Q: What does r²SCAN give for interstitial La in amorphous W36Si14N50 (initially placed in the largest voids and relaxed, averaged over sites) (remark: a learned potential made the glass)?
A: The Bader charge of La at the transition state of the easiest hop is 1.86 e, the Bader atomic volume of La at the saddle point of the lowest-barrier jump is 19.1 Å3, the on-site magnetic moment of lanthanum at the saddle point of the lowest-activation-energy hop is 0 μB and the nearest-neighbour distance of La at the saddle point of the lowest-barrier hop is 2.33 angstrom.

Q: What does r²SCAN give for an extra La atom in amorphous SiO2 of low density (charge +2, mean over cells' lowest sites) (remark: the glass is a bond-switching model)?
A: The electrons lost by La according to Bader charge analysis is 2.00 e and the total spin magnetic moment is 1 μB.

Q: What does r²SCAN give for Ge replacing La next to Ge replacing La in hexagonal lanthana in P-3m1, no. 164 (-2 charge state, on the oxygen site with 4 lanthanum neighbors between 2.37 and 2.45 Å)?
A: The Bader charge on a single La atom at 6.5 Å from the defect centre is 2.08 e.

Task: estimate the r²SCAN result for La diffusion via vacancies in rhodium aluminide in Pm-3m, no. 221 (substitutional on the Al site, paired with V_Al).
Answer: Bader charge on La in the most stable configuration 1.21 e, La magnetic moment in the lowest-energy configuration 0 μB, relaxation volume in the lowest-energy state 13.6 Å3, shortest La-Rh distance in the lowest-energy state 2.63 angstrom and shortest La-Al distance in the lowest-energy state 3.09 angstrom

Q: What does r²SCAN give for substitutional La in tantalum metal in Im-3m, no. 229?
A: The QTAIM atomic charge q(La) is 0.14 e, the La magnetic moment is 0 μB, the trace of the relaxation volume tensor is 8.1 Å3 and the shortest lanthanum-tantalum distance is 2.95 angstrom.